Calculated properties

BaZnS₂ (barium zinc sulfide) (Pnma, #62) by r2SCAN+rVV10 -> mean atomic volume 24.4 Å3/atom
AlOF (aluminum oxyfluoride) (Pnma, #62), (100) face by r²SCAN -> surface energy per unit area 0.47 J/m^2
Y₂O₂(O₂) (C2/m, #12) by derived from HSE06, and from the study of self-trapping (r2SCAN, with the carrier's self-interaction removed), with any spin-orbit correction -> calculated bandgap with any SOC correction, minus the depth of the hole polaron level 3.73 eV
Hf₅TaGe₄ (hafnium tantalum germanide) (P4/m, #83), (121) face by r²SCAN -> electron work function 3.93 eV
Cs₂Hg₃Se₄ (cesium mercury selenide) (Ibam, #72), face: (1 0 1) by a learned potential, on slabs that it relaxed and DFT didn't -> weighted surface energy ⟨γ⟩ from the Wulff construction (slabs optimised with an ML potential, not with DFT) 0.30 J/m^2, fractional contribution of the dominant facet family to the Wulff surface area, using MLFF-relaxed rather than DFT-relaxed slabs 39 %, flatness of the Wulff construction from slabs optimized with a machine-learned interatomic potential and not with DFT 1.19, elongation of the Wulff construction from slabs optimized with a machine learning interatomic potential but not with DFT 1.236, Wulff shape sphericity (MLIP-relaxed slabs, no DFT relaxation) 0.94, Wulff area fraction of {101} from slabs relaxed with a machine-learned potential and not with DFT 0.00 %
Cu₂GeTe₂Se (Imm2, #44), (112) face by r2SCAN+rVV10 -> surface energy per unit area 0.52 J/m^2
Rb₃NbTe₂Se₂ (Fmm2, #42), (110) face by r2SCAN+rVV10 -> E_vac − E_VBM 5.23 eV
Ti2Ni2In (P42/mnm) by r²SCAN -> net spin moment 0.00 μB/atom